Calculated properties

According to r²SCAN+rVV10//rev-vdW-DF2, the reaction RuCp2* → Ru(Cp)* + (Cp)* on Ru(0001) precovered with 1.3 (Cp) per nm² (slab cell with a surface area of 1.59 nm²) (remark: the same calculation in rev-vdW-DF2 missed its lab check on clean surfaces' barriers; DFT didn't follow the whole path) has an activation barrier from the adsorbed reactant of 1.27 eV and an energy of the transition state relative to the gas-phase reactant of 0.40 eV.
At the optB88-vdW//rev-vdW-DF2 level, cyclo[CH₂CH₂CHCHCH]* → CpH* + H* on Mo(110) (remark: the same calculation in rev-vdW-DF2 missed its lab check) shows an activation barrier from the adsorbed reactant of 0.20 eV.